| formula | symmetry | theory | magnetization M [μ_B/atom] |
|---|---|---|---|
| Pb₂AuYBa₂ | #115 | PBE | 0.0 |